First-principles data

PBEsol predicts that TlInS2 [I4/mcm] has a ΔH_f of -0.51 eV per atom.

PBEsol predicts that Al₂RuCo [P4/mmm, #123] (1/1 superlattice) has a ΔH_f of -0.62 eV per atom.

MACE-MPA-0 (machine-learned potential) gives AgCo₂W [P4/mmm, #123] a ΔH_f of 0.47 eV per atom.

In experiments on TiB2 (P6/mmm), the formation enthalpy is -323.8 kJ/mol, or -1.119 eV/atom (298 K). PBEsol predicts that AlB2-type titanium diboride [P6/mmm, #191] has a ΔH_f of -1.13 eV per atom.

PET-OMat-S (machine-learned potential) predicts that half-Heusler PtTiGe [F4̄3m, #216] has a ΔH_f of -0.87 eV per atom.

PET-OMAD-S (machine-learned potential) gives ordered RbI₀.₇₅Br₀.₂₅ [Pm3̄m, #221] a ΔH_f of -1.65 eV per atom.

LDA predicts that Al₂GaP₂As [I4̄m2, #119] has a ΔH_f of -0.49 eV per atom.

PBE gives MoZrSi₂ [R3̄m, #166] (remark: doubtful: it includes the strain energy of another functional's geometry) a ΔH_f of -0.27 eV per atom.